A surface Hf atom (bonded to 5 O, and to N of the adsorbate; 0.6 Å below the adsorbate-free surface's top heavy atom; one of 2 alike) beside reacted Ta(NMe2)5 (split into C8H24N4Ta (on Hf and O) and C2H6N (on Hf)) on bare, unpassivated (001) surface of the monoclinic polymorph of HfO2 (θ = 0.95 nm⁻²) was studied in r²SCAN+rVV10 (remark: the surface is metastable, as it has a lower form; includes a rearrangement of the slab; other products may be lower), where its shortest Hf-O bond distance equals 1.93 Å, its maximum Hf–O bond length equals 2.37 Å and its substrate–adsorbate bond distance d(Hf–N) equals 2.25 Å.